compound, symmetry, system, theory, mean a-axis lattice parameter in terms of the host cell [Å], average lattice parameter c referred to the host unit cell [Å]
Ru, P63/mmc, "ordered alloy with Y on 1 of 16 Ru sites, neutral Ru15Y cell of symmetry P-6m2", PBEsol, 2.722, 4.331